Computed values

CCoPdY₂ (P4/mmm, no. 123), under biaxial strain of +1% in the (001) plane by PBEsol => density of electronic states g(E) within roughly 0.2 eV on either side of the Fermi level 0.476 states/eV per atom, E_strained − E_unstrained 2.804 meV atom⁻¹, ⟨σ_∥⟩ (tension positive) 2.667 GPa
AlBiCa₂O₆ (Fm3̄m, no. 225) by SCAN0 => theoretical energy gap 3.50 eV
GeLiLuPd (F4̄3m, no. 216) by PBEsol => elastic stiffness coefficient c44 68.10 GPa, Poisson's ratio (Voigt–Reuss–Hill average) 0.308, longitudinal sound velocity v_l (polycrystalline) 4.195 km s⁻¹, transverse elastic wave velocity in the polycrystal 2.208 km s⁻¹, elastic-constant Debye temperature T_D 291.0 K
Cs2TlCl5 (I4mm), +0.75% uniaxial strain along [110] by r2SCAN => conduction-band effective mass 0.71 m_e
AgO₆Ra₂Re (Fm3̄m, no. 225) by PBEsol => theoretical energy gap 0.85 eV
C₄CrHfNb₂ (C2/m, no. 12), keeping the TiCrNb₂C₄ lattice by r2SCAN => magnetization M 0.25 μB/atom
GaMgO₄Sc (R3m, no. 160) by MACE-MPA-0 (machine-learned potential) (remark: without LO-TO splitting) => highest Γ-point phonon frequency 618 cm⁻¹
Co4PdNi (P-6m2) by EAM (force field) => atomic volume 11.8 Å^3/atom
Co₂TaTi₅ (P4̄m2, no. 115) by EAM (force field) (remark: doubtful: the cell is unstable against strain in DFT) => bulk elastic modulus 120 GPa
FeIr3Ga2 (P4/mmm), +2% biaxial strain in the (110) plane, other dimensions held by r2SCAN => magnetization M 0.73 μB/atom
SiC (P3m1) by PBEsol => total (electronic + ionic) dielectric constant 10.6 [measured: SiC (phase not stated): static permittivity = 10.03]
AuMn (Pm3̄m, no. 221) by PBEsol+DMFT => theoretical energy gap 0.00 eV [measured: AuMn (phase not stated): band gap = 0 eV (metallic, no gap)]